First-principles data

crystal; system; theory; remark; formation energy referenced to solid Rh and gas-phase CH4 and H2 [eV]
Rh(CH2CHCH2)2(ads) on I-precovered Rh(111) with an I areal density of 3.8 × 10^14 cm⁻²; surface cell area 1.57 nm²; rev-vdW-DF2; this method missed its lab check on clean surfaces; 5.57